Simulation summary

formula	symmetry	case	method	remark	result
MgCd3S4	P-43m, cubic	-	HSE	-	ε_inf 4.74; refraction index 2.18; n_max − n_min 0.000; optical reflectivity at photon energies below Eg 0.137; electronic polarizability 25.8 Å³ per formula unit
BaNb2O3(PO4)2	R-3c, rhombohedral	-	r²SCAN	-	rate of change of the top mode's frequency with pressure 4.3 cm-1/GPa; −∂ln ν/∂ln V for the topmost phonon mode 0.17; lowest Grüneisen parameter among modes from 50 cm-1 upward -0.32; bulk modulus 46 GPa
ordered HfSe1.5S0.5	P-3m1, trigonal	at 600 K	r2SCAN+rVV10	-	wavenumber below which vibrational modes carry 50% of the heat current 31 1/cm; wavenumber below which vibrational modes carry 90% of the heat current 93 1/cm
CdZn2Te3	Cc	at 300 K	r2SCAN+rVV10	-	wavenumber below which vibrational modes carry 50% of the heat current 26 1/cm; wavenumber below which vibrational modes carry 90% of the heat current 72 1/cm
ZnPdScO4	C2/c	-	r²SCAN	-	square root of the a-axis mean-square displacement of Sc at 298 K 0.071 Å; √⟨u_b²⟩ of Sc at 298 K 0.076 Å; rms displacement of Sc along c at 298 K 0.079 Å; square root of the a-axis mean-square displacement of O at 298 K 0.075 Å; √⟨u_b²⟩ of O at 298 K 0.076 Å; rms displacement of O along c at 298 K 0.077 Å
TiW7	P4/mmm, tetragonal	-	PBEsol+SOC	-	Tc with μ* = 0.10 0.00 K; Tc with μ* = 0.16 0.00 K
NiAs-type CoSe	P63/mmc	-	r²SCAN	-	highest phonon frequency ω_max 231 1/cm; average phonon frequency 151 1/cm; Debye temperature from the mean phonon frequency 289 K; width of the widest forbidden frequency range between phonon bands 0 1/cm; ZPE 28.0 meV atom⁻¹; constant-volume specific heat capacity at 298 K 0.345 J/g·K
BaSr3Bi4O12	P1	holes	r2SCAN+SOC	The undoped crystal's own electrons and holes change the coefficient by 10 μV/K or more up to 10¹⁸ per cm³ at 600 K and up to 10¹⁹ at 900 K, and the second set's often at heavier doping and lower temperature too. Those values, of which some even have their sign reversed, hang on the gap, and on giving electrons and holes the same relaxation time. r2SCAN usually makes a gap too narrow. HSE06 gives these bands a gap of 0.96 eV	S (900 K, doping 1e+18 cm⁻³) -103 μV/K; S (900 K, doping 1e+19 cm⁻³) 223 μV/K; S (900 K, doping 1e+20 cm⁻³) 342 μV/K; S (900 K, doping 1e+21 cm⁻³) 152 μV/K
AgScP2O7	C2	-	r²SCAN	without LO-TO splitting	highest Γ-point phonon frequency 1106 1/cm
CsTa3O6(SeO3)2	P-3m1, trigonal	-	r²SCAN	has imaginary modes	minimum phonon frequency (negative if imaginary) -20 1/cm; highest phonon frequency ω_max 1038 1/cm
stannite-type Cu2HgGeS4	-	-	r²SCAN	-	one-dimensional rms displacement of Cu atoms at 0 K 0.054 Å; one-dimensional rms displacement of Hg atoms at 0 K 0.044 Å; one-dimensional rms displacement of Ge atoms at 0 K 0.041 Å; one-dimensional rms displacement of S atoms at 0 K 0.050 Å
ScV2Ga4	I4/mmm	-	r²SCAN	-	mean on-site interatomic force constant (IFC) for Sc 109 N/m; mean on-site interatomic force constant (IFC) for V 168 N/m; mean on-site interatomic force constant (IFC) for Ga 125 N/m